r2SCAN gives Mg5Au3Sn (space group P63/mcm) a real permittivity ε′ at 633 nm of -25 and an imaginary part of the relative permittivity at 633 nm of 15.
r2SCAN predicts that Ca1 F6 Sr1 Zn1 (space group P-31c) has a cell volume per atom of 15.5 Å³ per atom.
r2SCAN+rVV10 gives Bi2MgS4 (space group R-3m) a hole effective mass m_h* in the (001) plane of 1.1 m_e and a hole mass parallel to the c-axis of 0.65 m_e.
r2SCAN+rVV10 predicts that C14H10ClNO2 (space group Cc) has a cell volume per atom of 10.4 Å³ per atom.
r2SCAN gives Ba1 Ge1 Pd3 (space group Imma) a free-carrier plasma energy without interband screening of 3.46 eV, a smallest principal Drude plasma energy ħω_p of 3.33 eV, a lowest-energy plasmon of 10.88 eV, an absorptance averaged over the solar spectrum in the opaque limit of 48 %, a daylight transmission at 10 nm thickness of 27 % and a bandwidth of hyperbolic dispersion of 0.00 eV.
r2SCAN gives MnPd3O8 (space group R-3m) a mean atoms-in-molecules (AIM) basin volume for Mn of 6.7 Å3, a mean atoms-in-molecules (AIM) basin volume for Pd of 11.5 Å3 and a mean atoms-in-molecules (AIM) basin volume for O of 13.5 Å3.
r2SCAN predicts that Mg1 Sn1 Th1 (space group I4/mmm) has an average interband ε₂ between 800 and 2500 nm of 22.
r2SCAN+rVV10 predicts that C17H16N4S (space group P-1) has a theoretical band gap E_g of 1.90 eV.
r2SCAN+rVV10 predicts that Cr1 S1 Se1 (space group R3m) has a cell volume per atom of 19.5 Å³ per atom.
r2SCAN+rVV10 predicts that Ba3 Bi1 In1 (space group C2/m) has a Ba-5d N(E_F) per eV per Ba atom of 0.66, an In-5s N(E_F) per eV per In atom of 0.018, an In-5p N(E_F) per eV per In atom of 1.44, a Bi-6s N(E_F) per eV per Bi atom of 0.018 and a Bi-6p N(E_F) per eV per Bi atom of 0.45.
r2SCAN+U gives Co1 O6 Pd1 Pt2 (space group Cmmm) a pressure coefficient of the band gap dE_g/dP of 14.5 meV/GPa, a theoretical change in band gap per unit volumetric strain of -3.15 eV, a theoretical volume deformation potential of the minimum direct band gap of -3.15 eV, a volume dependence of the magnetic moment, ∂ln m/∂ln V of 0.00 and a bulk modulus B of 217 GPa.
r2SCAN+rVV10 gives Au1 Cl1 Cs3 H1 (space group P21/m) a shortest Cs–H bond length of 3.01 Å, a shortest Cs–Cl bond length of 3.44 Å and a shortest Cs–Au bond length of 3.63 Å.